Simulation summary

With r2SCAN, we obtain for dissolved Li in W2C (space group P-31m) (rich limits set by the pure elements or spontaneous vacancies, ignoring other compounds) (remark: not checked against measurements) an equilibrium Ea for interstitial diffusion from the ground-state site, W-rich of 4.77 eV and an equilibrium Ea for interstitial diffusion from the ground-state site, C-rich of 4.81 eV.

With B2GP-PLYP-D3(BJ)//ωB97X-D3(BJ), we obtain for the gas-phase ion-pair formation e⁻ + NbF4(OiPr) → NbF3(OiPr)⁺ + F⁻ + e⁻ (remark: not checked against measurements) a thermochemical threshold at 0 K of 8.81 eV.

Calculations on oxygen interstitial defect in a-In-Zn-O, In/Zn = 5/1 (site in which it sits as a peroxide ion with charge 0, the two O atoms having In neighbours at 2.19, 2.20, 2.64 Å and at 2.13, 2.29 Å respectively, Fermi level at E_CBM, μ_O = ½E_tot(O2)) with DD-PBE0 (remark: a learned potential made the glass; not checked against measurements, and a related check on crystals missed; a single hole may be bound too weakly; one site in one model; a lower form of another sort isn't counted) yield a formation energy in charge state -1 of 0.33 eV.

Calculations on the Si_N defect in ditungsten nitride (W2N) (space group I41/amd) with r2SCAN yield a q_Bader(Si) of -0.22 e, an atomic magnetic moment of silicon of 0 μ_B, a relaxation volume of 13.8 Å³, a minimum Si-W distance of 2.27 Å and a minimum Si-N distance of 2.72 Å.

Calculations on V_F-V_F in cubic calcium difluoride (lowest formation energy configuration for each q) with HSE06 (remark: a doubtful electronic state; not checked against measurements) yield a trap level Et − Ev (0/+) of 7.41 eV, a pressure coefficient of the (+1/0) charge transition level with respect to the valence band edge of 7 meV/GPa and a d(EC − ET)/dp, +1/0 level of 69 meV/GPa.

Calculations on Al(111) with Mn in a quarter of its top layer with PBEsol (remark: the added element's arrangement is assumed) yield a Mn d-band center relative to EF, topmost layer of -0.47 eV.

Calculations on Sc migration by the vacancy mechanism in W (space group Pm-3n) (on W's site, paired with a vacancy of W) with r2SCAN (remark: not checked against measurements) yield an activation energy for migration in the [010] direction of 3.63 eV, an upper bound on the barrier to 3D long-range migration, Em of 3.80 eV, an E_saddle,max (solute hops) − E_min (solute–vacancy pair) of 3.63 eV and a vacancy–solute binding energy, positive for attraction of 0.73 eV.

With r²SCAN on HSE06 geometries, we obtain for Cu_i-Zr_Si in alpha-quartz silicon(IV) oxide (space group P3221) (charge 0, spin 1/2, about C1 symmetry, nucleus: O with 1 Si at 1.59 Å and 1 Zr at 1.94 Å, 4.05 Å from the atom with the most spin) (remark: this charge is never the stable one) a ¹⁷O quadrupolar coupling constant CQ of -2.48 MHz and an atomic spin population (Voronoi partitioning) of 0.008 electrons.

Calculations on the reaction Al* + 3 F* + 2 CH3SH(g) → Al vacancy + AlF(SCH3)2(g) + 2 HF(g) at a top Al atom (originally bonded to 6 F) on 6-coordinate surface site on α-AlF3(01-12) (surface area of 1.92 nm² per cell) with RPBE//r²SCAN+rVV10 (remark: r2SCAN+rVV10 missed its lab check on which materials etch) yield an energy of the overall reaction per atom removed of 4.76 eV.

Calculations on interstitial H near the interface of Al2O3 on cation-terminated In0.5Ga0.5As(001) (0.1 Å into the amorphous Al2O3 from interface 1, the upper cation-terminated (001) face of In0.5Ga0.5As against Al2O3, bonded to 1 O at charge +1, bonded to 1 O at charge -1) with r2SCAN (remark: one site in one model; the H stays a proton, with its electrons on the stack's own atoms; its depth differs with its charge; the same calculation in HSE06 missed its lab check) yield an effective correlation energy U (negative for negative-U behavior), charge state 0 of -0.33 eV.

Calculations on an Rh atom inserted into amorphous La2O3 (charge state q = +2, lowest-energy site per supercell, averaged over supercells) with r2SCAN (remark: this method missed its lab check; a learned potential made the glass) yield a shortest interatomic distance from Rh of 1.98 Å.

Calculations on AgScP2S6 monolayer, CuInP2S6 structure type (with no polar displacement, on its own relaxed lattice) with LDA (remark: not checked against measurements; it has no polar well) yield an energy relative to the polar phase of 0.0 meV per 10-atom cell.